First-principles data

[PBEsol] ZrTa2Si6 (C222): density of electronic states g(E) within roughly 0.4 eV on either side of the Fermi level = 0.241 states/eV per atom
[PBEsol] HgPb2Sn (Cm): density of electronic states g(E) within roughly 0.4 eV on either side of the Fermi level = 0.484 states/eV per atom, maximum zone-centre phonon frequency ω_max of the modelled cell = 97.22 cm^-1
[optB88-vdW] SnReS4 (P-6m2) (remark: doubtful: the average over energy may be far from the value at the Fermi level itself, and can even change the other way): density of electronic states g(E) within roughly 0.4 eV on either side of the Fermi level = 0.355 states/eV per atom
[LAK] L12 YPt3 (Pm-3m), neutral V_Pt defect, 32-atom supercell: density of electronic states g(E) within roughly 0.4 eV on either side of the Fermi level = 0.529 states/eV per atom
[LDA] Si8C7Ge (Pm), B_C defect (site 7 of 7), doped with 14.3% boron (remark: doubtful): density of electronic states g(E) within roughly 0.4 eV on either side of the Fermi level = 0.050 states/eV per atom
[GFN1-xTB (tight binding)] NbSi4C5 (Cm), N_C defect (next to 4 Si), 1/25 substitution: density of electronic states g(E) within roughly 0.4 eV on either side of the Fermi level = 0.374 states/eV per atom
[r2SCAN] Th2CoAu3 (P-6m2): density of electronic states g(E) within roughly 0.4 eV on either side of the Fermi level = 0.845 states/eV per atom, spin polarization ratio near the Fermi energy = -25.94 %, largest local spin magnetic moment μ_spin = 1.820 μ_B
[PBEsol] Y2AlSi2 (Immm), In_Al defect, doped with 14.3% indium: density of electronic states g(E) within roughly 0.4 eV on either side of the Fermi level = 0.429 states/eV per atom